First-principles data

Ni$_2$Cu$_3$ (C2/m), (001) facet, 8.0 Å thick film by r2SCAN+rVV10 (remark: doubtful: it includes the strain energy of another functional's geometry) => γ$_{surf}$ 2.8 J/m²
IrPtO4 (Cmmm), (100) surface, 12.9 Å film by DFT (PBE) => γ$_{surf}$ 0.9 J/m²
hexagonal close-packed elemental rhodium, (0001) facet, 6.5 Å thick film by PET-OMat-S (machine-learned potential) => γ$_{surf}$ 2.1 J/m²
titanium monosulphide (P$\bar{6}$m2), (11$\bar{2}$0) facet, 8.2 Å thick film by DFT (PBE) => γ$_{surf}$ 1.6 J/m²
ThFe2CSi (Cmcm), (100) surface, 7.7 Å film by MACE-MPA-0 (machine-learned potential) => γ$_{surf}$ 1.8 J/m²
indium monoantimonide-I, (110) facet, 9.4 Å thick film by revPBE (remark: doubtful: it includes the strain energy of another functional's geometry) => γ$_{surf}$ 0.3 J/m²
CoFe (Pm$\bar{3}$m), (110) facet, 7.8 Å thick film by DFT-LDA => γ$_{surf}$ 2.8 J/m²
dirubidium trisulfide (Cmc2$_1$), (100) facet, 15.1 Å thick film by DFT (PBE) => γ$_{surf}$ 0.2 J/m²